DFT results

Within r2SCAN+U, Fe3Cr2Sn(PO4)6 (space group P1) is found to have an absolute local spin moment on Fe including SOC of 3.99 μB and a net spin moment with SOC of 5.72 μB per formula unit. CrSbI₆ (space group No. 5) was studied in r2SCAN+U+rVV10, where its absolute local spin moment on Cr including SOC equals 3.20 μB and its net spin moment with SOC equals 3.03 μB per formula unit. Sc4FeSb (space group C2/c) was studied in r²SCAN, where its absolute local spin moment on Sc including SOC equals 0.35 μB, its absolute local spin moment on Fe including SOC equals 2.00 μB and its net spin moment with SOC equals 0.80 μB per formula unit. MoTaMgO₆ (space group No. 102) was studied in r2SCAN+U, where its absolute local spin moment on Mo including SOC equals 0.55 μB and its net spin moment with SOC equals 1.00 μB per formula unit. NbHfSc₁₄ (space group No. 38) was studied in r²SCAN, where its absolute local spin moment on Nb including SOC equals 0.34 μB and its net spin moment with SOC equals 5.70 μB per formula unit. UNiNaS₃ (space group No. 63) was studied in r²SCAN, where its absolute local spin moment on Ni including SOC equals 0.64 μB, its absolute local spin moment on U including SOC equals 1.57 μB and its net spin moment with SOC equals 0.91 μB per formula unit. Sn₃AmI₈ (space group No. 156) was studied in r2SCAN+rVV10, where its absolute local spin moment on Am including SOC equals 6.51 μB and its net spin moment with SOC equals 6.85 μB per formula unit. Within r2SCAN+rVV10, CrAgSrTe₃ (space group No. 11) is found to have an absolute local spin moment on Cr including SOC of 3.25 μB. Within r2SCAN+rVV10, PuPbCsCl₆ (space group No. 1) is found to have an absolute local spin moment on Pu including SOC of 4.53 μB and a net spin moment with SOC of 4.85 μB per formula unit. Within r2SCAN+rVV10, NpTe₂ (space group No. 129) is found to have an absolute local spin moment on Np including SOC of 3.74 μB and a net spin moment with SOC of 3.87 μB per formula unit. Within r²SCAN, AuKCsF₆ (space group No. 8) is found to have an absolute local spin moment on Au including SOC of 0.38 μB. Within r²SCAN, RbIrP₂O₈ (space group No. 148) is found to have an absolute local spin moment on Ir including SOC of 0.64 μB and a net spin moment with SOC of 1.65 μB per formula unit. Within r2SCAN+rVV10, NpTl₂CsBr₈ (space group No. 10) is found to have an absolute local spin moment on Np including SOC of 2.74 μB. Ra4AmO5 (space group I4) was studied in r²SCAN, where its absolute local spin moment on Am including SOC equals 5.41 μB. Within r2SCAN+rVV10, PuBeBa₂S₅ (space group No. 36) is found to have an absolute local spin moment on Pu including SOC of 3.79 μB and a net spin moment with SOC of 3.86 μB per formula unit. PuThRb₂S₄ (space group No. 10) was studied in r2SCAN+rVV10, where its absolute local spin moment on Pu including SOC equals 4.88 μB.